formula, space group, system, method, distance between the Al-N neighbours that the load stretches most (at 12.5% tensile strain) [Å], distance between the Al-N neighbours that the load stretches most (at 15% tensile strain) [Å], distance between the Al-N neighbours that the load stretches most (at 17.5% tensile strain) [Å], distance between the Al-N neighbours that the load stretches most (at 20% tensile strain) [Å]
aluminum nitride (AlN), F-43m, "in tension along [100], other stresses relaxed", r2SCAN, 1.934, 1.947, 1.961, 1.976